DFT results

[r²SCAN] Mg2ZnSeS2 in Cmc2_1: Mg root mean square displacement (1D RMSD) at 298 K = 0.113 Å, Zn root mean square displacement (1D RMSD) at 298 K = 0.113 Å, Se root mean square displacement (1D RMSD) at 298 K = 0.102 Å, S root mean square displacement (1D RMSD) at 298 K = 0.103 Å
[r²SCAN] ThRh2 in P6_3/mmc: Th root mean square displacement (1D RMSD) at 298 K = 0.090 Å, Rh root mean square displacement (1D RMSD) at 298 K = 0.103 Å
[r²SCAN] B4C in Cm: B root mean square displacement (1D RMSD) at 298 K = 0.056 Å, C root mean square displacement (1D RMSD) at 298 K = 0.053 Å
[r²SCAN] BeSnP2 in I-42d: Be root mean square displacement (1D RMSD) at 298 K = 0.091 Å, Sn root mean square displacement (1D RMSD) at 298 K = 0.080 Å, P root mean square displacement (1D RMSD) at 298 K = 0.080 Å
[r²SCAN] MnRhAs in P-62m: Mn root mean square displacement (1D RMSD) at 298 K = 0.096 Å, Rh root mean square displacement (1D RMSD) at 298 K = 0.084 Å, As root mean square displacement (1D RMSD) at 298 K = 0.079 Å
[r2SCAN+U] VWO4 in P-1: V root mean square displacement (1D RMSD) at 298 K = 0.059 Å, W root mean square displacement (1D RMSD) at 298 K = 0.053 Å, O root mean square displacement (1D RMSD) at 298 K = 0.072 Å
[r²SCAN] TlInS2 in R-3m: Tl root mean square displacement (1D RMSD) at 298 K = 0.166 Å, In root mean square displacement (1D RMSD) at 298 K = 0.101 Å, S root mean square displacement (1D RMSD) at 298 K = 0.103 Å
[r²SCAN] Np(P2S6)2 in I4_1/a: Np root mean square displacement (1D RMSD) at 298 K = 0.122 Å, P root mean square displacement (1D RMSD) at 298 K = 0.133 Å, S root mean square displacement (1D RMSD) at 298 K = 0.160 Å